Simulation summary

With ωB97M-V//ωB97X-D3(BJ), we obtain for the gas-phase dissociation Al(SiCl3)Cl2⁻ → Al(SiCl3)Cl + Cl⁻ (remark: not checked against measurements) a 0 K dissociation energy of 3.14 eV.
Calculations on the gas-phase dissociation Si(NMe2)2(OH)⁺ → Si(NMe2)(OH)⁺ + NMe2 with ωB97M-V//ωB97X-D3(BJ) (remark: not checked against measurements) yield a 0 K dissociation energy of 4.74 eV.
Calculations on the gas-phase fragmentation of NbO(OH)3⁺ to O⁺ and neutral Nb(OH)3 with ωB97M-V//ωB97X-D3(BJ) (remark: not checked against measurements; a ground state's spin is unsure) yield a 0 K dissociation energy of 11.14 eV.
With ωB97M-V//ωB97X-D3(BJ), we obtain for the gas-phase dissociation RhHCl⁺ (rearranged) → RhH + Cl⁺ (remark: not checked against measurements) a 0 K dissociation energy of 8.33 eV.
With ωB97M-V//ωB97X-D3(BJ), we obtain for the gas-phase dissociation CH3CO⁺ → CMe⁺ + O (parent molecule: acetyl radical) (remark: not checked against measurements) a 0 K dissociation energy of 9.22 eV.
With ωB97M-V//ωB97X-D3(BJ), we obtain for gas-phase SiH3 elimination from Ir(SiH3)(CO)⁻ yielding Ir(CO)⁻ (remark: not checked against measurements; includes a large, rough spin-orbit shift) a 0 K dissociation energy of 4.01 eV.
With ωB97M-V//ωB97X-D3(BJ), we obtain for the gas-phase dissociation Si(NEt2)(OMe)2⁻ → Si(NEt2)(OMe) + OCH3⁻ (remark: not checked against measurements) a 0 K dissociation energy of 2.55 eV.
Calculations on the gas-phase dissociation c-C4H2F4⁺ (rearranged) → C4H2F3 (SMILES F[C]1C=CC1(F)F) + F⁺ (parent molecule: 3,3,4,4-tetrafluorocyclobutene) with ωB97M-V//ωB97X-D3(BJ) (remark: not checked against measurements) yield a 0 K dissociation energy of 11.94 eV.
Calculations on the gas-phase dissociation Ir(CO)(CNMe)⁻ → Ir(CNMe)⁻ + CO (CNMe: methyl isocyanide) with ωB97M-V//ωB97X-D3(BJ) (remark: not checked against measurements; unsure, as CCSD(T) disagrees; includes a large, rough spin-orbit shift) yield a 0 K dissociation energy of 2.75 eV.
Calculations on the dissociation of WCl2⁻ into WCl⁻ and Cl in the gas phase with ωB97M-V//ωB97X-D3(BJ) (remark: not checked against measurements; a ground state's spin is unsure) yield a 0 K dissociation energy of 5.02 eV.
Calculations on the gas-phase dissociation HfF4(OMe2)⁻ → HfF4⁻ + Me2O with ωB97M-V//ωB97X-D3(BJ) (remark: not checked against measurements; the ion is at best metastable; a dipole-bound anion wouldn't show in this basis) yield a 0 K dissociation energy of 0.20 eV.
With ωB97M-V//ωB97X-D3(BJ), we obtain for the gas-phase dissociation SiBr(OMe)2⁻ → SiBr(OMe) + OCH3⁻ (remark: not checked against measurements) a 0 K dissociation energy of 3.53 eV.
Calculations on the breakup of the free negative ion SiFClI2⁻ into SiClI2 and F⁻ fragments with ωB97M-V//ωB97X-D3(BJ) (remark: not checked against measurements) yield a 0 K dissociation energy of 4.44 eV.
With ωB97M-V//ωB97X-D3(BJ), we obtain for the gas-phase dissociation C5Me5H⁺ → C9H13 (SMILES CC1=C(C)C(C)=C(C)[CH]1) + CH3⁺ (parent molecule: pentamethylcyclopentadiene) (remark: not checked against measurements) a 0 K dissociation energy of 5.60 eV.
Calculations on the gas-phase dissociation Cu(acac)(OH2)⁻ (in loosely held pieces) → Cu(OH2)⁻ (as loosely held pieces) + acac (acac: acetylacetonato) with ωB97M-V//ωB97X-D3(BJ) (remark: not checked against measurements) yield a 0 K dissociation energy of 2.67 eV.
With ωB97M-V//ωB97X-D3(BJ), we obtain for Cl⁺ loss from the rearranged gas-phase MoCl5(NH2)⁺ ion to give MoCl4(NH2) (remark: not checked against measurements) a 0 K dissociation energy of 5.39 eV.
With ωB97M-V//ωB97X-D3(BJ), we obtain for the gas-phase dissociation ZnMe(nBu)⁺ → ZnMe + nBu⁺ (rearranged) (remark: not checked against measurements) a 0 K dissociation energy of 1.58 eV.
Calculations on the gas-phase dissociation GaCl(OiPr)⁻ → GaCl + OiPr⁻ with ωB97M-V//ωB97X-D3(BJ) (remark: not checked against measurements) yield a 0 K dissociation energy of 2.50 eV.
Calculations on the breakup of the free negative ion MoCl(CO)2⁻ into Mo(CO)2 and Cl⁻ fragments with ωB97M-V//ωB97X-D3(BJ) (remark: not checked against measurements; a ground state's spin is unsure) yield a 0 K dissociation energy of 3.15 eV.
Calculations on the gas-phase dissociation Pt(acac)2⁺ → Pt(acac) + acac⁺ (rearranged) (acac: acetylacetonato) with ωB97M-V//ωB97X-D3(BJ) (remark: not checked against measurements) yield a 0 K dissociation energy of 5.55 eV.
With ωB97M-V//ωB97X-D3(BJ), we obtain for the reaction WCl5(OH)⁺(g) → WCl4(OH)⁺(g) + Cl(g) (remark: not checked against measurements) a 0 K dissociation energy of 0.54 eV.
Calculations on the dissociation of W(CO)5⁺ into W(CO)4⁺ and CO in the gas phase with ωB97M-V//ωB97X-D3(BJ) (remark: not checked against measurements; far from the other functionals) yield a 0 K dissociation energy of 1.76 eV.
Calculations on the gas-phase dissociation Al(SiCl3)Cl2⁺ (rearranged) → AlCl2⁺ + SiCl3 with ωB97M-V//ωB97X-D3(BJ) (remark: not checked against measurements) yield a 0 K dissociation energy of 1.64 eV.
Calculations on the gas-phase dissociation MoO2Cl(OiPr)⁻ → MoOCl(OiPr)⁻ + O with ωB97M-V//ωB97X-D3(BJ) (remark: not checked against measurements) yield a 0 K dissociation energy of 6.49 eV.